Simulation summary

At the r²SCAN+rVV10 level, monoclinic RbCu2I2Br [P21/m, #11] shows an E_form of -0.8 eV/atom.
According to r²SCAN+rVV10, tetragonal BaAu2S2 [I41/amd, #141] has an E_form of -1.1 eV/atom.
According to r2SCAN, Rh6Cu5Sb [Cmmm] has an E_form of 0.0 eV/atom.
According to r2SCAN, In2O(TeO3)2 [C2/c] has an E_form of -1.4 eV/atom.